Simulation summary

DFT-r2SCAN run on Ti₁₁VSi₆ in P3̄1m, #162 finished: B0 = 151 GPa
DFT-r2SCAN run on Ba4Sc2Hf2O11 in P4/mmm finished: B0 = 138 GPa
r2SCAN+rVV10 run on La₂TiTe₄Se in Pnma, #62 finished: formation enthalpy = -1.57 eV atom⁻¹
r2SCAN+rVV10 run on Pb₂PtSn₃O₁₂ in P2/c, #13 finished: volume = 12.2 A^3/atom
r2SCAN+rVV10 run on GdSb8(BF3)2(BF4)5F38 in Cm, (11-2) surface (remark: perhaps lowered by a distortion) finished: γ_surf = 0.15 J m-2
DFT-HSE06 run on MgZnBe₃Se₃S₂ in Cmc2₁, #36 finished: computed band gap = 3.60 eV
r2SCAN+rVV10 run on KNaBi₂Se₄ in P2/m, #10 finished: formation enthalpy = -0.88 eV atom⁻¹
DFT-r2SCAN run on Ni₂SiP in Pbca, #61 finished: density = 5.96 g/cm^3, decomposition energy ΔEd (compound minus competing phases) = 23 meV per atom, cohesive energy (E_coh) = 4.80 eV atom⁻¹, DOS at the Fermi level = 0.35 per eV per atom
HSE06+D3 run on Ag2MnWO6 in P-31c finished: largest atom-resolved magnetic moment = 2.60 Bohr magnetons, saturation magnetization = 0.00 T, E(lowest non-FM order) − E(FM) = -1 meV per magnetic atom
DFT-r2SCAN run on Sc₃Zr₃Ni₂ in Amm2, #38 finished: shear modulus μ = 32 GPa, Young modulus = 86 GPa
DFT-r2SCAN run on Ca₆Cu₁₆Al₇ in Fm3̄m, #225 finished: formation enthalpy = -0.24 eV atom⁻¹
r2SCAN+rVV10 run on Tl₆W₂TeO₁₈ in P321, #150 finished: total magnetic moment per atom = 0.00 Bohr magnetons per atom